| Crystal | System | Theory | Calculated band gap [eV] |
|---|---|---|---|
| Fe2Pt | film, in (001) orientation,, ~11 Å thick, outermost Fe replaced by Ni | HSE06 | 0.0 |